First-principles data

r2SCAN+SOC predicts that Ba<sub>2</sub>Sr<sub>2</sub>Bi<sub>2</sub>S [I4/mmm, No. 139] (remark: doubtful: the cell and its end members may not have kept one structure) has an excess enthalpy over a mechanical mixture of I4/mmm Sr<sub>4</sub>Bi<sub>2</sub>S and I4/mmm Ba<sub>4</sub>Bi<sub>2</sub>S of -78.63 meV atom⁻¹. SOGGA predicts that Ba<sub>3</sub>SrBi<sub>2</sub>S [Immm, No. 71] (remark: doubtful: the cell and its end members may not have kept one structure) has an excess enthalpy over a mechanical mixture of I4/mmm Sr<sub>4</sub>Bi<sub>2</sub>S and I4/mmm Ba<sub>4</sub>Bi<sub>2</sub>S of -28.76 meV atom⁻¹.